Simulation summary

r2SCAN+rVV10 predicts that I4/mmm MoSi2(101) on F-43m InAs(110) (remark: this method failed a lab check: work of separation) has a work of separation of 1.42 J/m².

r2SCAN+rVV10 predicts that a film of hexagonal Yb3Si5(10-10) on cubic LaMg2(100) has a work of separation of 2.01 J/m², a shortest distance across of 2.70 Å and a contact potential of 1.24 eV.

r2SCAN+rVV10 predicts that Fm-3m Co2MnSi(111) on P63/mmc AuSn(0001) has a work of separation of 3.01 J/m², a shortest distance across of 2.49 Å and a contact potential of -0.938 eV.

r2SCAN+rVV10 gives a film of face-centered cubic Al(111) on hexagonal perovskite Ba5Ta4O15(0001) (remark: this method failed a lab check: work of separation) a work of separation of 0.540 J/m².

r2SCAN+rVV10 predicts that a film of cubic LaPt2(111) on rhombohedral PdCoO2(0001) has a work of separation of 4.78 J/m², a shortest distance across of 2.13 Å and a contact potential of -4.42 eV.

r2SCAN+rVV10 gives a film of orthorhombic CaAg(010) on cubic MgAg(111) a work of separation of 1.63 J/m², a shortest distance across of 2.83 Å and a contact potential of -1.17 eV.

r2SCAN+rVV10 predicts that Ru(0001) on YF3(001) (β-YF3 structure) (remark: this method failed a lab check: a work of adhesion's change between two substrates) has a work of separation of 0.820 J/m², a work of adhesion (at most twice the metal's surface energy) of 0.824 J/m² and a contact angle of 138 degrees.

r2SCAN+rVV10 predicts that a film of body-centered cubic Ta(110) on low-BaSi2O5(100) (remark: this method failed a lab check: work of separation) has a work of separation of 0.466 J/m².

r2SCAN+rVV10 gives a film of monoclinic HfSe3(10-1) on cuprite Cu2O(110), fit 2 a work of separation of 0.974 J/m², a shortest distance across of 2.28 Å and an interface dipole of 0.504 eV.

r2SCAN+rVV10 predicts that a film of hexagonal Mg(0001) on tetragonal ZrSiSe(001) has a work of separation of 0.693 J/m², a shortest distance across of 2.58 Å and a contact potential of -1.04 eV.

r2SCAN+rVV10 predicts that Sn(100) on top of MgO(001) (remark: this method failed a lab check: a work of adhesion's change between two substrates) has a work of separation of 0.450 J/m², a work of adhesion (at most twice the metal's surface energy) of 0.451 J/m² and a contact angle of 104 degrees. Measurements on Sn on MgO find a work of adhesion of 0.121 J/m² (single crystal, (100) face, 873 K, liquid metal, from contact angle).

r2SCAN+rVV10 predicts that Tl(0001) on top of Sr-terminated SrHfO3(010) (remark: this method failed a lab check: a work of adhesion's change between two substrates) has a work of separation of 0.580 J/m², a work of adhesion (at most twice the metal's surface energy) of 0.583 J/m² and a contact angle of 76.0 degrees.

r2SCAN+rVV10 predicts that a film of rutile-type CoF2(101) on trigonal CaMg2Bi2(0001), fit 2 has a work of separation of 0.865 J/m², a shortest distance across of 1.93 Å and an interface dipole of 0.634 eV.

r2SCAN+rVV10 predicts that P6/mmm YCu5(10-10) on Fm-3m TaN(100) has a work of separation of 2.51 J/m², a shortest distance across of 2.06 Å and a contact potential of 0.476 eV.

r2SCAN+rVV10 gives a film of orthorhombic RuAs2(001) on cubic HfO2(111), fit 2 a work of separation of 0.951 J/m², a shortest distance across of 1.94 Å and an interface dipole of 0.488 eV.

r2SCAN+rVV10 predicts that a film of tetragonal Sn(100) on cubic CoAl(110) has a work of separation of 2.11 J/m², a shortest distance across of 2.61 Å and a contact potential of -0.921 eV.

r2SCAN+rVV10 predicts that Pnnm CaCl2(100) on F-43m GaAs(110), fit 2 has a work of separation of 0.403 J/m², a shortest distance across of 2.32 Å and an interface dipole of 0.455 eV.

r2SCAN+rVV10 predicts that a film of tetragonal AlInP2(112) [zincblende (110)] on cubic Ge(110), fit 2 has a work of separation of 2.15 J/m², a shortest distance across of 2.36 Å and an interface dipole of -0.215 eV.

r2SCAN+rVV10 predicts that a film of tetragonal Pt2Si(101) on rhombohedral Bi(0001) has a work of separation of 1.35 J/m², a shortest distance across of 2.71 Å and a contact potential of 0.719 eV.

r2SCAN+rVV10 predicts that a film of D019 Ti3Al(10-10) on hexagonal MgTe(10-10) (remark: this method failed a lab check: work of separation) has a work of separation of 1.46 J/m².

r2SCAN+rVV10 predicts that a film of D03-ordered Fe3Al(111) on rhombohedral NiBr2(0001) (remark: this method failed a lab check: work of separation) has a work of separation of 0.816 J/m².

r2SCAN+rVV10 gives a film of rhombohedral InSe(0001) on t-HfO2(101) a work of separation of 0.291 J/m², a shortest distance across of 3.11 Å and an interface dipole of -0.175 eV.

r2SCAN+rVV10 gives a film of orthorhombic RuB2(100) on trigonal CaZn2P2(0001) (remark: this method failed a lab check: work of separation) a work of separation of 1.72 J/m².

r2SCAN+rVV10 gives a film of cubic Ca3SnO(110) on cubic Si(110) a work of separation of 1.65 J/m², a shortest distance across of 2.76 Å and an interface dipole of -2.69 eV.

r2SCAN+rVV10 predicts that a film of tetragonal MoO2(101) on cubic HfO2(110), fit 2 (remark: this method failed a lab check: work of separation) has a work of separation of 1.97 J/m².

r2SCAN+rVV10 predicts that a film of hexagonal Co(0001) on 3C-Ag(111) has a work of separation of 2.69 J/m², a shortest distance across of 2.52 Å and a contact potential of 0.490 eV.

r2SCAN+rVV10 gives a film of body-centered cubic Ta(100) on monoclinic La2SiO5(100) (remark: this method failed a lab check: work of separation) a work of separation of 1.67 J/m².

r2SCAN+rVV10 predicts that a film of orthorhombic Rb2ZnCl4(001) on orthorhombic Cu2ZnSiS4(010) has a work of separation of 0.224 J/m², a shortest distance across of 2.47 Å and an interface dipole of -0.910 eV.

r2SCAN+rVV10 predicts that Fm-3m La(111) on Cmcm Fe3Al2Si4(010) has a work of separation of 3.11 J/m², a shortest distance across of 2.98 Å and a contact potential of -0.559 eV.

r2SCAN+rVV10 predicts that a film of orthorhombic Rb2S3(100) on anosovite-type Ta3N5(001) has a work of separation of 0.752 J/m², a shortest distance across of 2.48 Å and an interface dipole of 0.600 eV.

r2SCAN+rVV10 gives Pt(111) on top of Zr-terminated CaZrO3(010) (remark: this method failed a lab check: a work of adhesion's change between two substrates) a work of separation of 1.61 J/m², a work of adhesion (at most twice the metal's surface energy) of 1.61 J/m² and a contact angle of 103 degrees.

r2SCAN+rVV10 gives a film of orthorhombic SrCaGe(001) on anosovite-type Ta3N5(001) a work of separation of 1.95 J/m², a shortest distance across of 2.15 Å and an interface dipole of -0.690 eV.